First-principles data

Cd3Ga2Si2As2P2S4 in P2
functional: r²SCAN with the gap of HSE06, with independent particles
k_film(633 nm): 0.00
thin-film refractive index (n) at λ = 633 nm: 2.89

wurtzite aluminum nitride, temperature: 300, grain: 20
functional: Boltzmann equation in r²SCAN
directionally averaged lattice thermal conductivity κ_L at 300 K from the r2SCAN phonon BTE: 336.91 W/(m K)
minimum principal component of κ_ph(300 K) from the BTE at the r²SCAN level: 311.82 W/(m K)
max-to-min anisotropy ratio of the phonon thermal conductivity at 300 K from r²SCAN BTE calculations: 1.12
average phonon broadening relative to mode frequency at 300 K from the BTE with the r2SCAN functional: 0.19 %
ratio of coherence conductivity κ_c to total lattice thermal conductivity κ_L at 300 K (BTE with the r2SCAN functional): 0.03 %
average lattice thermal conductivity at 300 K for a grain size of 20 nm (r2SCAN): 36.5 W/(m K)
expt.: thermal conductivity 180 W/(m K) (ceramic, sintered)

Nb3Mo4 in R-3m, (0001) surface
functional: r²SCAN
surface energy per unit area: 2.95 J m⁻²

Ba2Ge4Te3Se7 in R32
functional: G0W0@r²SCAN (with r²SCAN's spin-orbit coupling added)
computed direct QP gap (G₀W₀+SOC): 1.52 eV
computed difference between the direct and fundamental band gaps (G0W0+SOC): 0.00 eV

MgZnSc6Ti8N16 in P222, #16
functional: r²SCAN
magnetization M: 0.00 μB/atom

(114)-oriented Cs2AlTe2I surface in I-4m2, #119
functional: r²SCAN
surface energy per unit area: 0.19 J m⁻²

beryllium diphosphide in P21/c, #14
functional: r²SCAN
formation energy per atom: -0.35 eV per atom

α-sodium trioxovanadate(V) in C2/c, #15, (110) face
functional: r²SCAN
ionization potential (IP): 7.22 eV

ZnGa2SiSb4 in I-42m, #121, temperature: 300
functional: Boltzmann equation in PET-MAD, on a structure that the potential relaxed and DFT didn't
highest principal lattice thermal conductivity at 300 K from the Peierls–Boltzmann equation with a machine-learned force field: 30.51 W/(m K)
Boltzmann-transport lattice thermal conductivity κ_l along the poorest-conducting direction at 300 K from a machine-learned force field: 29.69 W/(m K)
κ_L anisotropy (max/min) at 300 K from the phonon BTE with an ML potential: 1.03
average isotopically pure lattice thermal conductivity at 300 K (BTE, machine-learning potential): 30.80 W/(m K)
mean ratio of phonon linewidth to phonon frequency at 300 K from the Boltzmann equation with MLIP force constants: 0.55 %
coherence fraction κ_C/κ_L at 300 K (MLIP, BTE): 0.42 %

TlAuS in P42/nmc, #137
functional: r²SCAN
K_0: 18 GPa

RbSn3Sb3 in Pnma, #62
functional: HSE
mean atomic volume: 37.2 Å3/atom

BeSiS3 in C2221, #20
functional: r²SCAN
K_0: 58 GPa